Computed values

compound	space group	case	method	remark	classical activation energy for electron capture at charge +2, from the CC diagram [eV]
monoclinic HfO$_2$	P2$_1$/c, monoclinic	Ba-on-Hf substitution complexed with a Ta-on-Hf substitution, net spin 1 μB at charge +2 and 0 μB at charge +1	DD-r2SCAN	such barriers missed their lab check, and real ones can be far lower	2.39